crystal & system & functional & shortest bond from adsorbate C to surface Rh [Å] \\
\hline
CO$_2$ on an otherwise clean Rh(111) surface & coverage 1.01 per nm², intact & vdW-DF2 & 2.14 \\